Computed values

With DFT-r2SCAN, we obtain for a Ga atom (bonded to 5 O; to 4 O without the defect; 3.59 Å from the defect) at an O vacancy holding one H (charge -1; as H on metal; the missing O was bonded to 1 Ga and 2 Zn; nearest metals Ga at 1.7 Å, Zn at 2.0 Å, Zn at 2.3 Å, Zn at 2.8 Å and Ga at 3.6 Å) in Ga-Zn-O in the amorphous phase (Ga:Zn at. ratio 1:1) (remark: such values missed their lab check; a learned potential made the glass; it may ionize in a larger cell; metals trap two of the electrons) a quadrupole coupling C_Q of ⁷¹Ga of 28.2 MHz and a field-gradient asymmetry η of 0.56.

With LAK on r2SCAN geometries, we obtain for a Ga atom (bonded to 5 O; 3.97 Å from the defect) at interstitial H (charge -1; as H on metal; nearest metals Ga at 1.6 Å, In at 1.9 Å, Ga at 2.9 Å, Ga at 3.3 Å and In at 3.6 Å) in In-Ga-O in the amorphous phase (In:Ga at. ratio 1:2) (remark: such values missed their lab check; a learned potential made the glass; usually not the lowest form at this charge) a quadrupole coupling C_Q of ⁷¹Ga of 12.9 MHz.

With DFT-r2SCAN, we obtain for a Ga atom (bonded to 4 O; 2.27 Å from the defect) at interstitial H (charge -1; as a hydroxyl; nearest metals Ga at 2.3 Å, Zn at 2.4 Å, Zn at 2.5 Å, Zn at 2.6 Å and In at 2.6 Å) in amorphous InGaZnO4 generated with a cooling rate of 3 K/ps (remark: such values missed their lab check; a learned potential made the glass; it may ionize in a larger cell; metals trap two of the electrons, and in HSE06 such forms are almost never as stable as charge +1) a quadrupole coupling C_Q of ⁷¹Ga of 15.2 MHz and a field-gradient asymmetry η of 0.78.

With LAK on r2SCAN geometries, we obtain for a Ga atom (bonded to 5 O at 1.85 to 2.00 Å) in In-Ga-O in the amorphous phase (In:Ga at. ratio 2:1) (pristine, quenched model 3) (remark: such values missed their lab check; a learned potential made the glass) a quadrupole coupling C_Q of ⁷¹Ga of -16.5 MHz.

With LAK on r2SCAN geometries, we obtain for a Ga atom (bonded to 5 O at 1.89 to 2.00 Å) in amorphous In-Ga oxide (In:Ga = 1:1) (defect-free, quenched sample 7) (remark: such values missed their lab check; a learned potential made the glass) a quadrupole coupling C_Q of ⁷¹Ga of -21.7 MHz.

With HSE06 on r2SCAN geometries, we obtain for a Ga atom (neighbours O at 1.81, 1.84 and 1.87 Å; H at 1.60 Å; nearest metal Ga at 3.04 Å; 1.6 Å from the defect) at an O vacancy holding two H (charge +2; as one H on metal and a hydroxyl; the missing O was bonded to 3 Ga; nearest metals Ga at 1.8 Å, Ga at 1.9 Å, Ga at 2.3 Å, Ga at 3.0 Å and Ga at 3.7 Å) in non-crystalline Ga2O3 (remark: such values missed their lab check; a learned potential made the glass) a quadrupole coupling C_Q of ⁷¹Ga of -15.2 MHz and a field-gradient asymmetry η of 0.36.

With r2SCAN with semicore states, we obtain for a Ga atom (bonded to 4 O at 1.81 to 1.87 Å) in amorphous In-Ga-Zn oxide (In:Ga:Zn = 1:1:2) (defect-free, quenched sample 7) (remark: such values missed their lab check; a learned potential made the glass) a quadrupole coupling C_Q of ⁷¹Ga of 21.1 MHz.

With DFT-r2SCAN, we obtain for a Ga atom (bonded to 4 O; 3.75 Å from the defect) at interstitial H (charge -1; as H on metal; nearest metals Ga at 1.6 Å, Ga at 2.9 Å, In at 3.4 Å, In at 3.4 Å and Ga at 3.5 Å) in In-Ga-O in the amorphous phase (In:Ga at. ratio 1:5) (remark: such values missed their lab check; a learned potential made the glass; usually not the lowest form at this charge) a quadrupole coupling C_Q of ⁷¹Ga of -14.9 MHz and a field-gradient asymmetry η of 0.57.

Calculations on a Ga atom (bonded to 4 O; 3.33 Å from the defect) at an O vacancy (charge +2; the missing O was bonded to 2 In, 1 Ga and 1 Zn; nearest metals Ga at 2.1 Å, In at 2.3 Å, Zn at 2.6 Å, In at 3.1 Å and Zn at 3.3 Å) in amorphous 1:2:1 indium-gallium-zinc oxide with LAK on r2SCAN geometries (remark: such values missed their lab check; a learned potential made the glass) yield a quadrupole coupling C_Q of ⁷¹Ga of 14.2 MHz.

With LAK on r2SCAN geometries, we obtain for a Ga atom (bonded to 4 O; 3.55 Å from the defect) at an O vacancy holding two H (charge +2; as one H on metal and a hydroxyl; the missing O was bonded to 2 In and 2 Ga; nearest metals Ga at 1.7 Å, In at 2.3 Å, In at 2.4 Å, Ga at 2.6 Å and In at 3.5 Å) in amorphous In-Ga-Zn oxide (In:Ga:Zn = 3:2:1) (remark: such values missed their lab check; a learned potential made the glass) a quadrupole coupling C_Q of ⁷¹Ga of -33.9 MHz.

With LAK on r2SCAN geometries, we obtain for a Ga atom (bonded to 4 O; 2.30 Å from the defect) at interstitial H (charge +1; as a hydroxyl; nearest metals Ga at 2.3 Å, Ga at 2.6 Å, Ga at 2.7 Å, Ga at 3.1 Å and Ga at 3.3 Å) in Ga-Zn-O in the amorphous phase (Ga:Zn at. ratio 2:1) (remark: such values missed their lab check; a learned potential made the glass; includes a lasting rearrangement of the glass) a quadrupole coupling C_Q of ⁷¹Ga of 18.0 MHz.

With LAK on r2SCAN geometries, we obtain for a Ga atom (bonded to 4 O; 3.89 Å from the defect) at an O vacancy (charge +2; the missing O was bonded to 2 Ga and 2 Zn; nearest metals Ga at 2.2 Å, Ga at 2.4 Å, Zn at 2.5 Å, Zn at 2.8 Å and Ga at 3.4 Å) in amorphous Ga-Zn oxide (Ga:Zn = 5:1) (remark: such values missed their lab check; a learned potential made the glass) a quadrupole coupling C_Q of ⁷¹Ga of 23.2 MHz.

Calculations on a Ga atom (bonded to 4 O; 3.42 Å from the defect) at an O vacancy holding one H (charge -1; as H on metal; the missing O was bonded to 1 In, 2 Ga and 1 Zn; nearest metals Ga at 1.7 Å, Zn at 2.1 Å, In at 2.3 Å, Ga at 2.6 Å and Ga at 3.4 Å) in amorphous 1:4:1 indium-gallium-zinc oxide with LAK on r2SCAN geometries (remark: such values missed their lab check; a learned potential made the glass; metals trap two of the electrons, and in HSE06 such forms are almost never as stable as charge +1; includes a lasting rearrangement of the glass) yield a quadrupole coupling C_Q of ⁷¹Ga of 9.7 MHz.

With LAK on r2SCAN geometries, we obtain for a Ga atom (bonded to 4 O; 3.73 Å from the defect) at an O vacancy holding two H (charge 0; as two H on metals; the missing O was bonded to 2 In and 2 Ga; nearest metals Ga at 1.8 Å, In at 2.3 Å, Ga at 2.5 Å, In at 2.6 Å and Ga at 3.5 Å) in amorphous In-Ga oxide (In:Ga = 3:1) (remark: such values missed their lab check; a learned potential made the glass) a quadrupole coupling C_Q of ⁷¹Ga of -10.8 MHz.

With HSE06 on r2SCAN geometries, we obtain for a Ga atom (bonded to 4 O; 3.66 Å from the defect) at an O vacancy (charge 0; the missing O was bonded to 2 In and 2 Zn; nearest metals In at 1.8 Å, In at 1.9 Å, Zn at 2.0 Å, Zn at 2.6 Å and Ga at 3.7 Å) in amorphous 5:1:6 indium-gallium-zinc oxide (remark: such values missed their lab check; a learned potential made the glass) a quadrupole coupling C_Q of ⁷¹Ga of -11.4 MHz.

Calculations on a Ga atom (bonded to 4 O; to 5 O without the defect; 2.40 Å from the defect) at an O vacancy holding one H (charge +1; as H on metal; the missing O was bonded to 3 In and 1 Ga; nearest metals In at 2.3 Å, In at 2.4 Å, Ga at 2.4 Å, In at 2.5 Å and Ga at 2.8 Å) in amorphous 2:3:1 indium-gallium-zinc oxide with LAK on r2SCAN geometries (remark: such values missed their lab check; a learned potential made the glass) yield a quadrupole coupling C_Q of ⁷¹Ga of 13.0 MHz.

Calculations on a Ga atom (bonded to 4 O at 1.84 to 1.90 Å) in Ga-Zn-O in the amorphous phase (Ga:Zn at. ratio 1:2) (pristine, quenched model 6) with r2SCAN with semicore states (remark: such values missed their lab check; a learned potential made the glass) yield a quadrupole coupling C_Q of ⁷¹Ga of 19.2 MHz.

With HSE06 on r2SCAN geometries, we obtain for a Ga atom (bonded to 4 O; 3.67 Å from the defect) at interstitial H (charge -1; as H on metal; nearest metals Zn at 1.6 Å, In at 2.0 Å, In at 2.7 Å, Ga at 3.1 Å and In at 3.4 Å) in amorphous 3:1:1 indium-gallium-zinc oxide (remark: such values missed their lab check; a learned potential made the glass; usually not the lowest form at this charge) a quadrupole coupling C_Q of ⁷¹Ga of -12.1 MHz.

Calculations on a Ga atom (with a share of the trapped electrons; neighbours O at 1.92, 1.93 and 1.94 Å; nearest metal Zn at 2.49 Å; 1.62 Å from the defect) at an O vacancy holding one H (charge -1; as H on metal; the missing O was bonded to 1 Ga and 2 Zn; nearest metals Ga at 1.6 Å, Zn at 1.7 Å, Zn at 2.3 Å, Zn at 3.1 Å and Zn at 3.2 Å) in amorphous 1:1:4 indium-gallium-zinc oxide with LAK on r2SCAN geometries (remark: such values missed their lab check; a learned potential made the glass; metals trap two of the electrons, and in HSE06 such forms are almost never as stable as charge +1) yield a quadrupole coupling C_Q of ⁷¹Ga of -25.1 MHz and a field-gradient asymmetry η of 0.32.

With HSE06 on r2SCAN geometries, we obtain for a Ga atom (bonded to 4 O; 3.64 Å from the defect) at an O vacancy (charge 0; the missing O was bonded to 2 In, 1 Ga and 1 Zn; nearest metals In at 1.8 Å, Zn at 1.9 Å, In at 2.3 Å, Zn at 3.2 Å and Ga at 3.2 Å) in amorphous In-Ga-Zn oxide (In:Ga:Zn = 1:3:2) (remark: such values missed their lab check; a learned potential made the glass; includes a lasting rearrangement of the glass) a quadrupole coupling C_Q of ⁷¹Ga of -11.6 MHz.